First-principles data

Task: estimate the anisotropic Eliashberg theory in PBEsol, with spin-orbit coupling result for TiAl3-type TaPt$_{3}$.
Answer: anisotropic Migdal–Eliashberg critical temperature T$_{c}$ with spin–orbit coupling (SOC) 0.0 K

Q: What does anisotropic Eliashberg theory in PBEsol, with spin-orbit coupling give for the La-Bi compound LaBi$_{2}$ (space group C2/m)?
A: The anisotropic Migdal–Eliashberg critical temperature T$_{c}$ with spin–orbit coupling (SOC) is 0.2 K.

Task: estimate the anisotropic Eliashberg theory in PBEsol, with spin-orbit coupling result for Y2InTe4 (space group R-3m).
Answer: anisotropic Migdal–Eliashberg critical temperature T$_{c}$ with spin–orbit coupling (SOC) 4.8 K

Task: estimate the anisotropic Eliashberg theory in PBEsol, with spin-orbit coupling result for NbPo3 (space group Cmcm).
Answer: anisotropic Migdal–Eliashberg critical temperature T$_{c}$ with spin–orbit coupling (SOC) 0.0 K